First-principles data

| Compound | Symmetry | Theory | Remark | ΔE_mix vs. Fd-3m Ge and Fd-3m Si [meV atom⁻¹] |
|---|---|---|---|---|
| cubic Si5Ge3 | P-43m | PBE | doubtful | 19.87 |
| tetragonal Si3Ge | P-4m2 | GFN1-xTB (tight binding) | - | -71.80 |
| Si3Ge5 | P-43m | revTPSS | - | 26.89 |
| cubic SiGe7 | P-43m | GFN1-xTB (tight binding) | - | -19.03 |